DFT results

At the r2SCAN+rVV10 level, CsCu2NbTe4 (space group Pna2_1, #33) shows a Wulff shape flatness of 2.09, a percentage of total facet area from the dominant form in the equilibrium morphology of 43 %, a ⟨γ⟩_Wulff of 0.344 J m-2 and a formation energy ΔEf for a 5 nm crystallite of -0.486 eV atom⁻¹.
According to DFT-r2SCAN, Ba3La4O9 (space group R3, #146) has a Wulff shape flatness of 1.04.
At the r2SCAN+rVV10 level, Ag2SiSe2S (space group Cmc2_1, #36) shows a Wulff shape flatness of 1.633, a percentage of total facet area from the dominant form in the equilibrium morphology of 42 % and a ⟨γ⟩_Wulff of 0.35 J m-2.
At the r2SCAN+rVV10 level, Bi6Cr2O15 (space group Ccc2, #37) shows a Wulff shape flatness of 1.01 and a ⟨γ⟩_Wulff of 0.62 J m-2.
According to r2SCAN+rVV10, ZnInAsSe (space group R3m, #160) has a Wulff shape flatness of 1.
At the r2SCAN+rVV10 level, Cd2ZnSe3 (space group Imm2) shows a Wulff shape flatness of 1.01.
According to r2SCAN+rVV10, MgHgSe2 (space group Pmn2_1, #31) has a Wulff shape flatness of 1.36 and a ⟨γ⟩_Wulff of 0.42 J m-2.
According to DFT-r2SCAN, wurtzite aluminium nitride (space group P6_3mc, #186) has a Wulff shape flatness of 1, a percentage of total facet area from the dominant form in the equilibrium morphology of 38 %, a ⟨γ⟩_Wulff of 2.764 J m-2 and a formation energy ΔEf for a 5 nm crystallite of -1.398 eV atom⁻¹.
According to r2SCAN+rVV10, Cd4ZnTe5 (space group R3m, #160) has a Wulff shape flatness of 1, a ⟨γ⟩_Wulff of 0.37 J m-2 and a sphericity of the Wulff shape of 0.905.
According to DFT-r2SCAN, CoAs (space group Pnma) has a Wulff shape flatness of 1.03, a percentage of total facet area from the dominant form in the equilibrium morphology of 37 %, a ⟨γ⟩_Wulff of 1.05 J m-2 and a formation energy ΔEf for a 5 nm crystallite of -0.075 eV atom⁻¹.
According to DFT-r2SCAN, Ba3Ti2O7 (space group Fmm2) has a Wulff shape flatness of 2.01, a percentage of total facet area from the dominant form in the equilibrium morphology of 53 % and a ⟨γ⟩_Wulff of 0.666 J m-2.
According to DFT-r2SCAN, BaLa4Ti4O15 (space group P3c1) has a Wulff shape flatness of 1.05.